## amorphous Al2O3 with 7.2 OH per 100 Å² of surface, MoOF4 adsorbed on a full inhibitor layer of aniline (bound by aniline + OH* → C6H6N* + H2O; 4.5 per nm²), 1.11 nm² cell
r²SCAN+rVV10 results
remark: not checked against measurements; one patch of a glass that a learned potential made; the slab has a lower form
adsorption energy of the intact molecule, negative when bound: -0.47 eV

## outward diffusion of H at the Rh(100) surface, 1.7 H atoms/nm², from its most stable site 2.15 to 4.3 Å deep to that up to 2.15 Å deep, no tunneling
RPBE + harmonic transition-state theory on rescaled rev-vdW-DF2 geometries and vibrations results
log10 k (k in s⁻¹) at 200 °C: 7.3
log10 k (k in s⁻¹) at 300 °C: 8.3
log10 k (k in s⁻¹) at 400 °C: 9.0

## TaN(100) (cubic, clean, distorted), F atom (bonded to C; one of 6 alike) of intact adsorbed hexafluoroacetylacetone (enol), coverage 0.65 per nm²
r²SCAN ΔSCF on r²SCAN+rVV10 geometries results
remark: not checked against measurements; the thin slab distorts; the surface is metastable, as it has a lower form; the slab is probably too thin, so it may be 0.4 eV off
core-level F 1s binding-energy shift (relative to F bonded to C in gaseous Hhfac, 1.34 Å from its heavy neighbour, after adding the adsorbate-free surface's work function): -2.80 eV
initial-state part of the F 1s shift (relative to F bonded to C in gaseous Hhfac, 1.34 Å from its heavy neighbour, after adding the adsorbate-free surface's work function): -0.96 eV
final-state (screening) part of the F 1s shift (relative to F bonded to C in gaseous Hhfac, 1.34 Å from its heavy neighbour, after adding the adsorbate-free surface's work function): -1.84 eV

## surface reaction Ti(NH)Cl_ads → Ti(NH)_ads + Cl_ads on TiN(100), N/Ti termination
optB88-vdW//rev-vdW-DF2 results
remark: the same calculation in rev-vdW-DF2 missed its lab check
activation barrier relative to the adsorbed reactant: 1.45 eV

## HfZrO4 [Pc, monoclinic], Ti_Hf, polar orthorhombic phase, Hf and Zr in alternate (001) planes, charge -2, spin 1, about C1 symmetry, nucleus: O with 2 Zr at 2.03 to 2.17 Å and 1 Hf at 2.10 Å, 3.59 Å from the atom with the most spin
PBEsol on HSE06 geometries results
¹⁷O A_iso: -2.87 MHz
¹⁷O anisotropic hfi parameter (A∥ − a)/2: -0.71 MHz
quadrupolar coupling constant χ of oxygen-17: 1.10 MHz
N↑ − N↓ in the atom's Voronoi cell: 0.017 electrons

## CHCC(O)CCHCHC* → CCHCHCC(C)O* + CH* on Ir(111)
r²SCAN+rVV10//rev-vdW-DF2 results
remark: not checked against measurements
surface reaction energy ΔE, each adsorbate in its own cell: -0.27 eV

## surface reaction SiH3I_ads → SiH3_ads + I_ads on Ti5Si3(0001), Si/Ti termination
harmonic transition-state theory on RPBE//rev-vdW-DF2 results
remark: its magnetic state may differ from rev-vdW-DF2's; the program warned about an electronic state; it probably has a faster way to split
base-10 logarithm of the per-site reverse rate constant in s⁻¹ at 300 °C and unit coverages: -3.2
log10 of the reactive sticking coefficient at 300 °C: 0.0

## InCp adsorbed on hydroxylated β-Ga2O3(010), with 5.8 terminal OH and 5.8 bridging OH per nm², coverage 0.73 per nm², intact
r²SCAN+rVV10 results
shortest nonbonded distance from C of the adsorbed species to Ga of the substrate surface: 2.82 Å
largest change in In–C bond distance upon adsorption: 0.075 Å

## (2×1)-reconstructed Si(100) carrying one Cl on every dimer atom, etch step (*Si)SiCl3 + Cl(g) → *Si• + SiCl4(g) (Cl• breaking the last Si-Si back bond; once the site has reacted with 2 Cl2), 1.18 nm² cell
HSE06-D3(BJ)//r²SCAN+rVV10 results
remark: this method missed its lab check on barriers; includes the strain of a crowded layer; semilocal DFT tends to lower or remove radicals' barriers
energy barrier from the adsorbed state: 0.62 eV

## Ru(0001) surface with a 1/4 ML p(2×2) oxygen adlayer in hcp hollow sites, surface O atom (bonded to 3 Ru, and to Hf of the adsorbate; 0.5 Å above the adsorbate-free surface's top heavy atom) beside the adsorbed product of the step HfCl4 → HfCl3* + Cl*, coverage 0.99 per nm²
r²SCAN ΔSCF on r²SCAN+rVV10 geometries results
remark: its lab check passed, but had no case like this; the product may have lower forms
Fermi-referenced O 1s XPS binding energy calibrated to a single measured peak: 530.16 eV

## [MoO3Cl]⁻ dissolved in water, tetrahedral, singlet
ωB97M-V/SMD//B3LYP-D4 with 12 explicit outer waters results
net intrinsic atomic orbital charge of the outer-sphere water molecules: -0.28 e

## wurtzite-structure GaN containing 8.33 at.% magnesium and 8.33 at.% silicon relative to total cations, (0001) film at -2% biaxial strain, one quasi-random Ga40Mg4Si4N48 cell, single domain
r²SCAN+rVV10 results
remark: this method missed its lab check
d33,eff of a clamped film along the film normal: 1.34 pm/V

## NO* dissociation to N* and O* on γ-TiAl(110) with Al termination
harmonic transition-state theory on RPBE//rev-vdW-DF2 results
remark: no saddle was found on the path
log₁₀ of the forward rate constant kf (s⁻¹) at 200 °C: 13.0
log₁₀ of the forward rate constant kf (s⁻¹) at 300 °C: 13.1
log₁₀ of the forward rate constant kf (s⁻¹) at 400 °C: 13.1
base-10 logarithm of the per-site reverse rate constant in s⁻¹ at 300 °C and unit coverages: -17.3

## wet-etch step in which aqueous F⁻ breaks the Si-O bond of the SiO2 cluster model SiF3-OSi(OSiH3)3, 3 further explicit waters, etchant at 1 mol/L, associative path
ωB97M-V/C-PCM//B3LYP-D4 results
remark: this method missed its lab check
Gibbs free energy barrier at 25 °C (largest rise from the reactants or any preceding minimum): 43.1 kJ/mol
log₁₀(k_TST/s⁻¹) per bond (25 °C, [etchant] = 1 M): 5.2

## aq. reaction yielding SiH3(NH2) + Si(OH)(NHSiH3)2(OP(O)(OH)2) from H3PO4 + Si(OH)(NHSiH3)3, undissociated molecules at 1 mol/L in pure water, no explicit solvent
ωB97M-V/C-PCM//B3LYP-D4 results
remark: checked against only a few measurements
ΔG_rxn at 25 °C: -39.7 kJ/mol

## amorphous Si4O5N2, one H2O molecule, at one cell's bottleneck, in a ring of 8 Si, 3 N and 5 O atoms, centred 2.07 Å from the nearest atom of the undisturbed glass, closest contact H to O 1.73 Å
transition-state theory on r²SCAN+rVV10 results
remark: not checked against measurements; a learned potential made the glass; may hold only below about 10^2 Pa; for the intact gas, which may also react with the glass; a lower path may be missing; uncertain by an order of magnitude or more; a real film may be far more permeable
decimal logarithm of the permeability P (mol m⁻¹ s⁻¹ Pa⁻¹) of that simulation cell in the dilute-gas limit at 25 °C: -33.3